Task: estimate the scalar-relativistic CCSD(T) result for an isolated pair of neutral Y and Ru atoms (lowest electronic state found, head-on collision, by centre-of-mass energy) (remark: not checked against measurements).
Answer: distance of closest approach (at 10 eV) 1.499 Å, distance of closest approach (at 30 eV) 1.339 Å, distance of closest approach (at 100 eV) 1.117 Å, distance of closest approach (at 300 eV) 0.904 Å and distance of closest approach (at 1000 eV) 0.666 Å

Task: estimate the scalar-relativistic Hartree-Fock result for a pair of neutral Mo and Hf atoms in vacuum (b = 0 trajectory on the lowest electronic state found, as a function of relative translational energy) (remark: not checked against measurements).
Answer: distance of closest approach (at 300 eV) 0.934 Å, distance of closest approach (at 1000 eV) 0.703 Å and distance of closest approach (at 3000 eV) 0.519 Å

Task: estimate the scalar-relativistic LDA result for a pair of neutral Te and Re atoms in vacuum (b = 0 trajectory on the lowest electronic state found, as a function of relative translational energy) (remark: not checked against measurements; lacks spin-orbit coupling, which matters here).
Answer: distance of closest approach (at 1 eV) 1.912 Å, distance of closest approach (at 3 eV) 1.852 Å, distance of closest approach (at 10 eV) 1.714 Å, distance of closest approach (at 30 eV) 1.522 Å, distance of closest approach (at 100 eV) 1.254 Å and distance of closest approach (at 300 eV) 1.001 Å

Task: estimate the scalar-relativistic r²SCAN result for a pair of neutral Ga and Bi atoms in vacuum (b = 0 trajectory on the lowest electronic state found, as a function of relative translational energy) (remark: not checked against measurements).
Answer: distance of closest approach (at 300 eV) 0.931 Å, distance of closest approach (at 1000 eV) 0.690 Å and distance of closest approach (at 3000 eV) 0.506 Å

Q: What does scalar-relativistic PBE0 give for a pair of neutral V and La atoms in vacuum (b = 0 trajectory on the lowest electronic state found, as a function of relative translational energy) (remark: not checked against measurements)?
A: The distance of closest approach (at 1 eV) is 1.811 Å, the distance of closest approach (at 3 eV) is 1.718 Å, the distance of closest approach (at 10 eV) is 1.554 Å, the distance of closest approach (at 30 eV) is 1.351 Å, the distance of closest approach (at 100 eV) is 1.089 Å and the distance of closest approach (at 300 eV) is 0.856 Å.

Q: What does scalar-relativistic LDA give for an isolated pair of neutral Al and W atoms (lowest electronic state found, head-on collision, by centre-of-mass energy) (remark: not checked against measurements; lacks spin-orbit coupling, which matters here)?
A: The distance of closest approach (at 1 eV) is 1.847 Å, the distance of closest approach (at 3 eV) is 1.740 Å, the distance of closest approach (at 10 eV) is 1.531 Å, the distance of closest approach (at 30 eV) is 1.291 Å and the distance of closest approach (at 100 eV) is 1.024 Å.

Q: What does scalar-relativistic ωB97M-V give for a pair of neutral He and Rb atoms in vacuum (b = 0 trajectory on the lowest electronic state found, as a function of relative translational energy) (remark: not checked against measurements)?
A: The distance of closest approach (at 1000 eV) is 0.2452 Å and the distance of closest approach (at 3000 eV) is 0.1396 Å.

Q: What does scalar-relativistic LDA give for an isolated pair of neutral H and Sb atoms (lowest electronic state found, head-on collision, by centre-of-mass energy) (remark: not checked against measurements)?
A: The distance of closest approach (at 1000 eV) is 0.2039 Å and the distance of closest approach (at 3000 eV) is 0.109 Å.